Calculated properties

Q: What does LAK give for Mg2TiAu2Ga2 (R-3m)?
A: The electronic density of states near the Fermi level (within about 0.2 eV) is 0.483 states/eV per atom.